Calculations on K<sub>2</sub>FePu<sub>3</sub>O<sub>12</sub> (C2/m) with r2SCAN shifted to the HSE06 gap yield a static refractive index n(0) of 2.30, a high-frequency relative permittivity of 5.28, a refractive index n (λ = 589 nm) of 2.90, a Δn (long-wavelength limit) of 0.166, a double refraction for 589 nm light of 0.796 and a photon energy hν at the 1 per micron onset of direct absorption of 2.08 eV.